DFT results

orthorhombic ordered Mg0.5Zn0.5O(010) surface in #26, film thickness 11.4 Å by revPBE+D3(BJ) -> E_vac − E_CBM 3.63 eV
YScInN3 in C2/m by DFT-PBEsol -> cell length a 10.36 Å, unit-cell edge length b 4.685 Å, cell length c 6.641 Å, density 6.322 g cm⁻³, mean nearest-neighbour (NN) spacing 2.269 Å, cell angle beta (conventional cell) 108.6 °
rhombohedral NiO in #166, substitutional phosphorus on the oxygen site (PO), 1/14 substitution by PW91 (remark: doubtful) -> net spin magnetic moment per cell 0.005 Bohr magnetons, maximum local spin moment 1.353 Bohr magnetons
orthorhombic ordered Ge0.5Si0.5O2(110) surface in #20, film thickness 15.2 Å by DFT-HSE06 -> E_vac − E_CBM 3.78 eV
trigonal Al3GaTe2Se2 in #156 by PBE+D3(BJ) -> E_f -0.45 eV per atom
orthorhombic PbO, nanosheet, number of layers: 2 by PBE+D3(BJ) -> cleavage energy 0.41 J m⁻²
monoclinic ordered PbS0.6Se0.4 in #12, neutral sulfur vacancy (VS) (site 1 of 2), 30-atom supercell, referenced to the pure elements by SCAN (remark: doubtful: it includes the strain energy of another functional's geometry) -> E_form 2.37 eV
MgTe, thin film exposing the (11-20) face, t ≈ 9 Å, outermost Te atoms replaced with Se by DFT-PBE -> calculated electronic band gap 2.70 eV
Hf2ZrS4Te2, neutral zirconium-on-hafnium antisite (ZrHf) in a sheet, cell size N_atoms = 36 by DFT-PBEsol -> VBM depth below vacuum 5.47 eV
tetragonal Li2GaAlTe4 in #82, neutral aluminum vacancy (VAl), cell size N_atoms = 32 by DFT-PBE -> maximum local spin moment 0.186 Bohr magnetons
monoclinic Na2Cu4S3 in #12, neutral sulfur vacancy (VS) (site 3 of 3), 36-atom supercell, referenced to the pure elements by DFT-PBEsol (remark: doubtful: it relaxed to a cell whose proportions differ from the given one's by over 8%) -> E_form 2.62 eV
monoclinic Ge5Si in #4, substitutional boron on the silicon site (BSi), 1/4 substitution by DFT-r2SCAN -> calculated max. energy gap near E_F 0.572 eV, calculated highest occupied to lowest unoccupied eigenvalue gap 0.000 eV
trigonal ZrTi2N3 in #164, substitutional molybdenum on the titanium site (MoTi), 1/8 substitution by vdW-DF-cx (remark: doubtful: it includes the strain energy of another functional's geometry) -> energy of substitution 3.03 eV
W3MoS8 in Imm2, neutral W vacancy (site 1 of 2), 24-atom cell by PBE+D3(BJ) -> mean outward NN displacement Δr around the defect -0.014 Å, maximum change in position of a host atom 0.047 Å
trigonal Cd3Hg3S3TeSe2 in #157 by DFT-r2SCAN -> E_mix (ref. CdHgSSe and CdHgSTe, both P3m1) -0.933 meV per atom
sudovikovite (PtSe2), substitutional bismuth on the selenium site (BiSe), +1.6% (0001) epitaxial strain, dopant fraction 1/18 by DFT (LDA) -> density of electronic states g(E) within roughly 0.4 eV on either side of the Fermi level 0.273 states/eV per atom